{"formula": "hydroxylated m-HfO2(-111) termination (per nm²: 2.3 terminal OH, 2.3 μ-OH, 2.3 H2O)", "case": "C atom (bonded to 3 H and N; one of 4 alike) of intact adsorbed Hf(NEtMe)4, coverage 0.76 per nm²", "xc": "r²SCAN on r²SCAN+rVV10 geometries", "remark": "at best metastable, as a reacted form is lower; a bond of the surface opens", "C Bader charge (ground state) [e]": 0.38, "C Bader charge (core-hole state, incl. hole charge) [e]": -0.77, "adsorbate Bader electron gain in the core-hole state (overstates charge transfer)": 0.09, "range of initial-state C 1s core-level shifts among like atoms (max − min) [eV]": 0.44}
{"formula": "a-GeS2", "case": "reaction S-S + NH3 → S-NH2 + H-S of one molecule with one S-S bond, at one 2.06 Å bond picked as typical, with the attacked S bonded to 2 S, and the leaving S to 1 S and 1 Ge at an angle of 96° to the bond", "xc": "r²SCAN+rVV10", "remark": "a learned potential made the glass", "zero-point energy correction to the pre-reaction complex energy (relative to the free gas and the empty glass) [eV]": 0.08, "zero-point energy (ZPE) contribution to the transition state energy, referenced to the isolated molecule and the empty glass [eV]": -0.03, "ZPE correction to ΔE_rxn (relative to the separated gas molecule and glass) [eV]": 0.03}
{"formula": "Zr(NMe2)4 adsorbed on bare Pd(111)", "case": "coverage 0.95 per nm², intact", "xc": "r²SCAN+rVV10", "remark": "this method missed its lab check", "adsorption energy, defined as E(adsorbate/surface) − E(surface) − E(free adsorbate) [eV]": -3.80}
{"formula": "amorphous InGaZnO_x (In/Ga/Zn molar ratio 3/2/1)", "case": "O atom (bonded to 1 In, 1 Ga and 1 Zn; 3.72 Å from the defect) at an O vacancy (charge +2; the missing O was bonded to 1 Ga and 3 Zn; nearest metals Zn at 2.4 Å, Zn at 2.5 Å, Zn at 2.6 Å, Ga at 2.7 Å and In at 3.1 Å)", "xc": "r2SCAN", "remark": "not checked against measurements; a learned potential made the glass; without the cell's charged background, about 0.2 eV higher per unit of positive charge; with the core hole its sign may differ", "O 1s XPS binding energy shift (initial-state approximation) referenced to the mean of all O sites in the defect-free film [eV]": 0.28, "initial-state O 1s core-level binding energy shift relative to the same atom in the defect-free structure [eV]": 0.29}
{"formula": "rearranged form of bare β-Si3N4(0001)", "case": "one impact of a neutral 25 eV Ar atom, incident along the normal, on a line that passes 1.78 Å from N 0.8 Å below the top and 0.46 Å from Si 1.9 Å below the top, slab at 0 K, depths below the host's highest atom, negative above it", "xc": "r²SCAN molecular dynamics", "remark": "one trajectory, not a mean", "nearest-neighbor distance d_NN of the projectile at 42.3 fs [Å]": 2.26, "nearest-neighbor distance d_NN of the projectile at 58.6 fs [Å]": 2.38, "nearest-neighbor distance d_NN of the projectile at 74.4 fs [Å]": 2.39, "nearest-neighbor distance d_NN of the projectile at 89.1 fs [Å]": 2.66, "nearest-neighbor distance d_NN of the projectile at 117 fs [Å]": 3.36, "nearest-neighbor distance d_NN of the projectile at 130.8 fs [Å]": 3.63}
{"formula": "hydroxylated α-Al2O3(0001), with 15.3 bridging OH per nm²", "case": "C atom (in a molecule with no bond to the surface; bonded to 3 H and N; one of 2 alike) of intact adsorbed SiMe3(NMe2), coverage 0.73 per nm²", "xc": "PBEsol ΔSCF on r²SCAN+rVV10 geometries", "remark": "not checked against measurements", "ΔBE(C 1s) vs. C bonded to 3 H and 1 N in Me3SiNMe2(g) [eV]": -0.78}
{"formula": "gaseous Zr(OMe)4(PH3)", "case": "name: tetramethoxo(phosphine)zirconium", "xc": "G0W0@ωB97X-D3(BJ)//ωB97X-D3(BJ)", "remark": "not checked against measurements", "electron binding energy of occupied level 7, numbered downward from the highest with degenerate levels taken together [eV]": 14.1, "electron binding energy of occupied level 8, numbered downward from the highest with degenerate levels taken together [eV]": 14.8, "electron binding energy of occupied level 9, numbered downward from the highest with degenerate levels taken together [eV]": 14.8, "electron binding energy of occupied level 10, numbered downward from the highest with degenerate levels taken together [eV]": 14.8, "electron binding energy of occupied level 11, numbered downward from the highest with degenerate levels taken together [eV]": 15.1, "electron binding energy of occupied level 12, numbered downward from the highest with degenerate levels taken together [eV]": 15.1}
{"formula": "O vacancy–F complex in the interface region of SiO2 on Si(001), model no. 3", "case": "0.3 Å into the Si from interface 1", "xc": "HISS", "remark": "one site in one model; a metastable level in HSE06; the same calculation in HSE06 missed its lab check", "+1/0 CTL with respect to the VBM of Si [eV]": 1.23, "0/-1 CTL with respect to the VBM of Si [eV]": 1.31}
{"formula": "an extra W atom in amorphous GeSe", "case": "charge +1, mean over cells", "xc": "r²SCAN+rVV10 on r²SCAN geometries", "remark": "not checked against measurements; a learned potential made the glass; charge or spin leaves the guest in some cells; a saddle is unconfirmed; a lower path may be missing", "barrier to diffuse 10 Å from its lowest-energy site [eV]": 4.16}
{"formula": "otherwise H-covered Si(110)", "case": "band of the Si-H stretch of SiH bonded to Ge and two Si (one mode per cell) beside the reacting site before the step Si2H6(g) → Si2H5* + H* (at two bonded surface atoms (bare Si and bare Ge)), 1.3 nm² cell", "xc": "PBEsol", "remark": "not checked against measurements", "out-of-plane IR intensity per cell [km/mol]": 8.5}
{"formula": "hexagonal Ru", "sg": "P63/mmc", "case": "pair of substitutional tungsten (replacing ruthenium) and interstitial carbon atoms, 96-site supercell", "xc": "RPBE on rescaled r²SCAN geometries", "remark": "not checked against measurements", "E_b of the most stable configuration found (E_b > 0 for attraction) [eV]": 0.129}
{"formula": "intermediate complex on the reactant side of the transition state for the gas-phase insertion TaI5 + GeH2 → Ta(GeH2I)I4", "case": "singlet", "xc": "PBE0-D3(BJ)//ωB97X-D3(BJ)", "remark": "not checked against measurements", "ΔH(298 K) relative to separated reactants [kJ mol⁻¹]": -144.0}
{"formula": "α-cristobalite SiO2(101) with 4.9 single silanols per nm²", "case": "Zr atom (bonded to 4 O, and to O of the surface) of intact adsorbed Zr(OEt)4, coverage 0.61 per nm²", "xc": "r²SCAN+rVV10", "Zr-O bond length (min) [Å]": 1.92, "maximum bond distance r_max(Zr–O) [Å]": 2.06, "distance from adsorbate Zr to the bonded surface O atom [Å]": 2.43, "vertical distance above the highest heavy atom of the adsorbate-free surface [Å]": 2.1}
{"formula": "amorphous InGaZnO_x (In/Ga/Zn molar ratio 3/1/2)", "case": "O atom (bonded to 3 In and 1 Ga; 2.87 Å from the defect) at interstitial H (charge -1; as a hydroxyl; nearest metals Ga at 2.4 Å, Ga at 2.5 Å, In at 2.6 Å, In at 2.7 Å and Zn at 3.2 Å)", "xc": "HSE06 on r²SCAN geometries", "remark": "such values missed their lab check; a learned potential made the glass; it may ionize in a larger cell; metals trap two of the electrons, and in HSE06 such forms are almost never as stable as charge +1", "nuclear quadrupole coupling constant C_Q of ¹⁷O [MHz]": -1.15}
{"formula": "BN", "sg": "F-43m", "case": "Be on B's site next to interstitial H, charge 0, Cs symmetry, atom: the defect's H, with 1 N and 1 Be as neighbours", "xc": "r2SCAN", "Einstein frequency along the stiffest axis (all other atoms fixed) [cm^-1]": 3202, "Einstein wavenumber along the intermediate principal axis (all other atoms fixed) [cm^-1]": 1615, "Einstein wavenumber along the softest principal axis (all other atoms fixed) [cm^-1]": 887}
{"formula": "monoclinic ZrO2", "sg": "P21/c", "case": "Mg_{Zr}-Si_{Zr} complex, charge -1, spin 1/2, about C1 symmetry, nucleus: O with 3 Zr at 2.09 to 2.17 Å, 2.71 Å from the atom with the most spin", "xc": "DD-PBE0 on HSE06 geometries", "remark": "this charge is never the stable one", "¹⁷O isotropic hyperfine coupling constant [MHz]": -7.48, "uniaxial hyperfine constant b of the oxygen-17 nucleus (A∥ = a + 2b) [MHz]": -6.78, "¹⁷O C_Q [MHz]": 1.16, "N↑ − N↓ in the atom's Voronoi cell [electrons]": 0.038}
{"formula": "rhombohedral GaInZnO4", "sg": "R3m", "case": "Sn_{In} center, ordered model, charge +1, no free-carrier scattering, 1e20 defects/cm³, 300 K, relaxation-time approximation", "xc": "HSE06 (partly with r²SCAN force constants) + T-matrix and Boltzmann transport", "remark": "the same calculation in r2SCAN missed its lab check on dopants that give free carriers; the defect's scattering is probably a little low; the real, disordered material conducts heat much less well", "phonon mean free path (MFP) at which cumulative κ reaches 50% of the total [nm]": 150}
{"formula": "4H-SiC", "sg": "P63mc", "case": "Ga_{Si}-v_{C} complex, 4H polytype, charge 0, spin 1/2, on the hexagonal site of Si and the quasi-cubic site of C, about Cs symmetry, nucleus: Si with 3 C at 1.87 to 1.91 Å, 3.19 Å from the atom with the most spin, mean of 2 alike", "xc": "HSE06", "remark": "the isotropic part lacks core polarization", "isotropic hyperfine interaction with the ²⁹Si nucleus [MHz]": -90.4, "²⁹Si anisotropic hyperfine parameter b (with A∥ = a + 2b) [MHz]": -9.31}
{"formula": "TiN/o-Hf0.5Zr0.5O2/TiN stack in short circuit ((001)-oriented Pca2_1 film, Ti-terminated (111) electrodes)", "case": "8 cation planes thick, ordered alloy, rock-salt TiN strained to fit the film, abrupt single-domain model, polarization counted from cubic fluorite, with 1 O removed for each outermost cation at its top interface, polarized toward the top interface", "xc": "PBEsol on r²SCAN+rVV10 geometries", "remark": "not checked against measurements; a band edge is near the Fermi level in r2SCAN+rVV10, so carriers may spill into the film; electrons in the film probably pin an interface's barrier; the reference film became distorted at an interface", "top-contact Schottky barrier for electrons minus that of the stoichiometric contact [eV]": -0.16}
{"formula": "tungstenite (WS2)", "sg": "P63/mmc", "case": "Ti_{W} center, net spin 0 μB at charge 0 and 1 μB at charge -1", "xc": "DD-r²SCAN", "offset ΔQ of the potential energy curve minima for charge states 0 and -1 [amu^½ Å]": 0.44, "largest shift in atomic position between the relaxed 0 and -1 charge states [Å]": 0.01}
{"formula": "fluorine-terminated m-ZrO2(-111) with a F surface density of 18.0 nm⁻²", "case": "reaction ZrBr* + F* + SiBr4(g) → ZrBr2* + SiFBr3(g) at a top Zr atom (originally bonded to 6 F; already out on the surface, 6.4 Å from its lattice site), in a rebuilt form of the surface, 1.33 nm² cell", "xc": "rev-vdW-DF2//r²SCAN+rVV10", "remark": "not checked against measurements; the surface has many rebuilt forms, and lower ones may exist; the surface is metastable, as it has a lower form", "reaction energy of the ligand uptake step [eV]": -0.21}
{"formula": "CH3OH(ads) → CH2OH(ads) + H(ads) on Rh(111) at a F precoverage of 11.9 nm⁻²", "case": "1.01 nm² cell", "xc": "rev-vdW-DF2", "remark": "this method missed its lab check on clean surfaces' barriers; the barrier may be too high, as the path starts above the reactants' lowest state; only an estimate, as no saddle converged", "activation barrier relative to the adsorbed reactant [eV]": 1.53}
{"formula": "fluorite CaF2", "case": "v_{Ca}-mediated Ti_{Ca} diffusion, path: the lowest for long-range travel, charge 0", "xc": "HSE06", "remark": "a rival form or path lies close; not checked against measurements", "lowest principal value of the migration dipole tensor, P_saddle − ⟨P_ground⟩ with the ground state averaged over its orientations (positive when it dilates the lattice) [eV]": -3.4, "second-largest eigenvalue of the migration dipole tensor P_sad − ⟨P_gs⟩, ground state averaged over its orientations, positive sign for dilation [eV]": 4.5, "maximum eigenvalue of the elastic dipole difference P_saddle − ⟨P_gs⟩, with ⟨ ⟩ the average over orientations (positive = expansive) [eV]": 11.8}
{"formula": "aqueous cleavage of the Si-O bond of Si(CH3)(OH)2-OSiH3 (a cluster model of a low-k organosilicate) by water (helped by acetic acid)", "case": "3 further explicit waters, etchant at 1 mol/L, an alternative to the lowest path found, associative path", "xc": "LC-ωPBE-D3(BJ)/SMD//B3LYP-D4", "remark": "this method missed its lab check", "Gibbs free energy barrier at 25 °C (largest rise from the reactants or any preceding minimum) [kJ mol⁻¹]": 94.8}